DFT results

Compound & Symmetry & System & Theory & Remark & Result & measured \\
\hline
BaCaNH & P63mc, No. 186 & +2.4% uniaxial strain along [0001], other dimensions held & TM & - & effective mass of electrons 2.80 m0 & - \\
La2SnBr2 & P-3m1, No. 164 & - & HSE06+D3(BJ) & - & ΔHf -1.7 eV/atom & - \\
Ni5InP & P4/mmm, No. 123 & - & r²SCAN & - & mean atomic volume 12 Å^3/atom & - \\
NiAuSn6 & R-3, No. 148 & - & SevenNet-0 (machine-learned potential) & - & mean atomic volume 25 Å^3/atom & - \\
Pb2SnSeTe2 & Immm, No. 71 & - & PET-OMat-S (machine-learned potential) & - & ΔHf -0.4 eV/atom & - \\
YAgS2 & C2/m & - & r²SCAN & - & ΔHf -1.6 eV/atom & - \\
La3Ga4Sn2 & C2/m, No. 12 & - & r²SCAN & - & cell parameter a 11.99 Å; lattice parameter b 4.405 Å; c 8.914 Å; density 6.655 g/cm^3; mean nearest-neighbour distance 2.759 Å; ∠(a, c) of the conventional cell 98.53 deg & - \\
Pt3Ni & P4/mmm, No. 123 & +0.8% uniaxial strain along [001] & EAM (force field) & - & strain energy 0.267 meV/atom; stress along the uniaxial loading direction (positive for tension) 0.766 GPa & - \\
CuMo8 & I4/mmm & +0.5% uniaxial strain along [110] & GGA-PBEsol & - & density of states N(E) averaged over approximately EF ± 0.2 eV 0.786 states/eV per atom; strain energy 0.251 meV/atom; stress along the uniaxial loading direction (positive for tension) 1.112 GPa & - \\
InGa3BAs5 & R3m, No. 160 & at 8 GPa & GGA-PBEsol & doubtful: the average over energy may be far from the value at the Fermi level itself, and can even change the other way & density of states N(E) averaged over approximately EF ± 0.2 eV 0.044 states/eV per atom & - \\
InAl2PSb2 & Cm & - & GGA-PBEsol & - & mean atomic volume 28 Å^3/atom & - \\
CaIrAlSn & Cmc21, No. 36 & at 2 GPa & HISS & - & density of states N(E) averaged over approximately EF ± 0.2 eV 0.365 states/eV per atom & - \\
Tl3SeO3F3 & R3m, No. 160 & - & r²SCAN & doubtful: two programs disagree under PBEsol & onset energy of strong light absorption (abs. coeff. 10/μm) 2.425 eV; 589 nm refractive index 2.525; extinction coefficient at 589 nm 0.019 & - \\
Cu4AgGa & Cmmm, No. 65 & - & r²SCAN & - & ΔHf 0.0 eV/atom & - \\
Mg2SnSiN4 & I-4, No. 82 & -3% biaxial strain in the (001) plane & GGA-PBEsol & - & strain energy 11.08 meV/atom; average of the two in-plane principal stresses (tension taken as positive) -5.099 GPa & - \\
BaIr & Cmcm, No. 63 & - & r²SCAN & - & mean atomic volume 31 Å^3/atom & - \\
UMo6S8 & R-3, No. 148 & +2% biaxial strain in the (10-10) plane & GGA-PBEsol & - & mean atomic volume 18 Å^3/atom & - \\
Hf2Fe7 & C2/m, No. 12 & +1.12% shear strain between [100] and [010] & r²SCAN & - & mean nearest-neighbour distance 2.518 Å; distance from iron to the closest atom in its first coordination shell 2.402 Å; maximum first-shell bond length around iron 2.871 Å & - \\
Mo2N & P42/mnm & - & N12-SX & - & theoretical energy band gap 0.0 eV & Mo2N (phase not stated): band gap = 0 eV (a metal, no gap) \\
Ge3S2Te4 & P3m1, No. 156 & on the lattice of Hf3S2Te4 & HSE06+D3(BJ) & - & theoretical energy band gap 0.0 eV & - \\
Ga4AlN2As3 & R3m & +1% biaxial strain in the (0001) plane & r²SCAN & - & cell parameter a 3.708 Å; c 45.31 Å; density 5.157 g/cm^3; mean nearest-neighbour distance 2.176 Å; distance from nitrogen to the closest atom in its first coordination shell 1.950 Å; maximum first-shell bond length around nitrogen 2.203 Å & - \\
MgPbZnSe3 & P3m1, No. 156 & - & TM & doubtful: the cell isn't fully relaxed & mean atomic volume 22 Å^3/atom & - \\
Pb2CdS2Se & Imm2, No. 44 & +0.75% shear strain between [001] and [100] & HSE & - & theoretical lowest direct band-gap energy E_dir 1.605 eV; harmonic mean of the directional hole effective masses 0.253 m0; strain energy 0.120 meV/atom; shear stress component 0.202 GPa & - \\
SrCuSe2 & Cmcm, No. 63 & +2.4% biaxial strain in the (001) plane & r²SCAN & - & density of states N(E) averaged over approximately EF ± 0.2 eV 0.141 states/eV per atom; strain energy 7.735 meV/atom; average of the two in-plane principal stresses (tension taken as positive) 1.927 GPa & - \\